Computed values

At the PBEsol level, ScZrSi$_{2}$As$_{2}$ (P4mm) (remark: without LO-TO splitting) shows a highest Γ-point phonon frequency of 308 cm-1. At the SG4 level, BaAu (P63/mmc) (remark: without LO-TO splitting) shows a highest Γ-point phonon frequency of 148 cm-1. According to r²SCAN, InAl$_{3}$P$_{2}$Sb$_{2}$ (R3m) (+0.5% biaxial strain in the (0001) plane) (remark: without LO-TO splitting) has a highest Γ-point phonon frequency of 431 cm-1. According to r²SCAN, cubic double perovskite Sr$_{2}$AlTaO$_{6}$ (+3% biaxial strain in the (110) plane, other dimensions held) (remark: without LO-TO splitting) has a highest Γ-point phonon frequency of 803 cm-1. According to EAM (force field), alpha-Co (P6$_{3}$/mmc) (+4.5% shear strain between [1-100] and [0001]) (remark: without LO-TO splitting) has a highest Γ-point phonon frequency of 324 cm-1. At the LDA level, PbSnS$_{2}$ (R3m) (remark: without LO-TO splitting) shows a highest Γ-point phonon frequency of 240 cm-1. At the r²SCAN level, CaY$_{2}$O$_{4}$ (Fd$\bar{3}$m) (remark: without LO-TO splitting) shows a highest Γ-point phonon frequency of 561 cm-1. According to PBEsol, Hg3ZnS2Te2 (Pmm2) (on the lattice of Cd3ZnS2Te2) (remark: without LO-TO splitting) has a highest Γ-point phonon frequency of 256 cm-1. According to LDA, CaScCu2Pb2 (P-3m1) (+1.5% biaxial strain in the (0001) plane) (remark: without LO-TO splitting) has a highest Γ-point phonon frequency of 231 cm-1. According to r²SCAN, Pt3Ga (Pm-3m) (on the lattice of Pt3Sn) (remark: without LO-TO splitting) has a highest Γ-point phonon frequency of 150 cm-1. At the r²SCAN level, LaSeF (P$\bar{6}$m2) (remark: without LO-TO splitting) shows a highest Γ-point phonon frequency of 305 cm-1. At the PBEsol level, NbMo$_{2}$Rh (Ama2) (remark: without LO-TO splitting) shows a highest Γ-point phonon frequency of 298 cm-1.